DFT results

| Crystal | Space group | Case | Method | Remark | Result |
|---|---|---|---|---|---|
| gas-phase reaction SiF(CH3)3 → SiF(CH3)2 + CH3 | - | - | a collision-limit estimate on PBE0-D3(BJ) with Lindemann falloff | not checked against measurements | decadic logarithm of the maximum rate coefficient in s⁻¹ at 300 °C in 100 Pa of N2 -16.0 |
| aluminium (Al) | Fm-3m | Ti-F complex (substitutional Ti and off-center substitutional F on two Al sites), 108-site supercell | RPBE on rescaled r2SCAN geometries | the same calculation in r2SCAN missed its lab check on indium's pairs in Cu and Ag; takes r2SCAN's k-mesh correction, which is too large for this functional; may include binding to the vacancy beside F; the interaction reaches far, so further shells and periodic images may matter; may not be converged with the k-mesh | E_bind for the most energetically favourable geometry found (positive if bound) 0.116 eV |
| antipolar Pbca-ZrO2 with 6.25% of the host cations replaced by silicon | - | clamped to the polar phase's (001) plane at +3% biaxial strain, in its own lowest orientation, one quasi-random Zr30Si2O64 cell | HSE06 on r2SCAN+rVV10 geometries | not checked against measurements | energy difference with respect to the film in the monoclinic phase 150.7 meV per formula unit |
| pristine TiN(100) | - | reaction Ru(PhEt)(Et-chd) → Ru(PhEt)* + Et-chd* (Ru(PhEt)(Et-chd) = (1-ethyl-1,4-cyclohexadiene)(ethylbenzene)ruthenium), 1.16 nm² cell | optB88-vdW//r2SCAN+rVV10 | not checked against measurements; other bonds change too | reaction energy to the adsorbed products, relative to the separated reactants -2.22 eV |
| the reaction NiCp2* → Ni(cyclo[CCHCHCHCH])(Cp)* + H* on Ni/Si-terminated NiSi(111) precovered with 2.6 H per nm² | - | 1.54 nm² cell | harmonic transition-state theory on optB88-vdW//rev-vdW-DF2 | the same calculation in rev-vdW-DF2 missed its lab check on clean surfaces' barriers; may be too fast, as any rise to the separated fragments isn't counted | lg(k_fwd/s⁻¹) at 200 °C 4.8; lg(k_fwd/s⁻¹) at 300 °C 6.4; lg(k_fwd/s⁻¹) at 400 °C 7.6 |
| 4H-carborundum | - | Si-site Sn, 4H polytype, hexagonal (h) Si site, neutral | r2SCAN meta-GGA | - | on-site spring constant k_min of tin in the most compliant direction 25.4 eV/Å²; on-site IFC of Sn (intermediate axis) 26.0 eV/Å²; largest eigenvalue of the on-site force-constant matrix of Sn 26.0 eV/Å² |
| organosilicate glass (SiCOH) with CH2 as a quarter of its bridges (modelled as Si32C16O48H32) | - | reaction Si-O + H2O → Si-OH + H-O of one molecule with one Si-O bond, at one 1.62 Å bond picked for a low product, with the attacked Si bonded to 4 O, and the leaving O to 2 Si at an angle of 162° to the bond, before the molecule comes | r2SCAN+rVV10 | the glass is a bond-switching model | QTAIM charge of the attacked Si center 3.28 e; Bader charge q(O) of the leaving atom -1.64 e |
| SiHI* → SiH* + I* step on the Si-terminated PtSi(011) slab (axes b < a < c) | - | - | harmonic transition-state theory on optB88-vdW//rev-vdW-DF2 | the same calculation in rev-vdW-DF2 missed its lab check on barriers | lg(k_fwd/s⁻¹) at 200 °C 10.3; lg(k_fwd/s⁻¹) at 300 °C 10.7; lg(k_fwd/s⁻¹) at 400 °C 11.0; log₁₀(k_−1/s⁻¹), reverse step, per site with θ = 1 for each reacting adsorbate, T = 300 °C 7.5 |
| amorphous In2O3 | - | O atom (bonded to 4 In; 3.89 Å from the defect) at an O vacancy (charge +2; the missing O was bonded to 4 In; nearest metals In at 2.0 Å, In at 2.4 Å, In at 2.5 Å, In at 2.7 Å and In at 3.2 Å) | r2SCAN meta-GGA | such values missed their lab check; a learned potential made the glass; includes a lasting rearrangement of the glass | ¹⁷O quadrupole coupling C_Q (eQV_zz/h) -2.67 MHz; quadrupolar asymmetry parameter ηQ 0.62 |
| MoSi2 | I4/mmm | free-standing 1.13 nm thick (110) film, 5 atomic layers, with 5.6 O atoms/nm² adsorbed in an ordered layer on the top face, 300 K, current along [1-10] | PBEsol on rescaled r2SCAN geometries | not checked against measurements | width-normalized ballistic conductance at ΔEF = -0.2 eV 3.40 G₀/nm; width-normalized ballistic conductance at ΔEF = -0.1 eV 2.93 G₀/nm; width-normalized ballistic conductance at ΔEF = +0.1 eV 6.12 G₀/nm; width-normalized ballistic conductance at ΔEF = +0.2 eV 6.01 G₀/nm |
| the transition state for diffusion of O into the Al-terminated γ-TiAl(110) surface | - | indices of the four-atom cell, the most weakly bound atom of an adsorbed layer of 4.4 O atoms/nm² (3 per cell), with the others left on the surface, between its most stable site up to 2.15 Å deep and that 2.15 to 5 Å deep | rev-vdW-DF2 | - | maximum host-atom displacement induced by all O atoms in the cell 0.59 Å; elastic energy stored in the cell's host lattice by all its oxygen atoms 1.21 eV |
| chlorinated monoclinic HfO2(-111), with 2.3 terminal Cl and 6.9 bridging Cl per nm² | - | surface Hf atom (bonded to 5 O and 2 Cl; 2.3 Å below the surface's top heavy atom; one of 3 alike) | r2SCAN ΔSCF on r2SCAN+rVV10 geometries | its lab check passed, but had no case like this; its calibration, in a metal, may not carry over; less sure for a transition metal in a compound | Hf 4f7/2 core-electron binding energy (CEBE) relative to vacuum after calibration to a single measured line 22.78 eV |
| Mo(NH2)F5(a) + H(a) → Mo(NH2)F4(a) + HF(a) step on a β-Mo2N(001) slab with both Mo and N in the terminating layer | - | - | r2SCAN+rVV10//rev-vdW-DF2 | the same calculation in rev-vdW-DF2 missed its lab check; may include the slab's own magnetism | activation barrier with respect to the separately adsorbed reactants 1.36 eV |
| H2S adsorbed on chlorinated α-Al2O3(0001), with 5.1 terminal Cl and 5.1 bridging OH per nm² | - | coverage 0.73 per nm², intact | HSE06-D3//r2SCAN+rVV10 | not checked against measurements | adsorption energy E_ads (negative = exothermic) -0.45 eV |
| dissociation of [WO2(C2H3O2)(OH)2(H2O)]⁻ into [WO2(C2H3O2)(OH)3]²⁻ and H⁺ in water | - | ligand, in any protonation state: acetate | ωB97M-V/SMD//B3LYP-D4 with 12 explicit outer waters plus a DLPNO-CCSD(T) correction found without them | the same calculation in ωB97M-V/SMD missed its lab check; the method's mean absolute error on like measurements is 1.9 log units | pKa value at 25 °C 9.5 |
| t-phase ZrO2 (P42/nmc) with 6.25% Gd (cation-site basis) and 1.56% compensating O vacancies (O-site basis) | - | stress-free, one quasi-random Zr30Gd2O63 cell | r2SCAN+rVV10 | this method missed its lab check | energy relative to the polar orthorhombic Pca2_1 phase -2.6 meV per formula unit |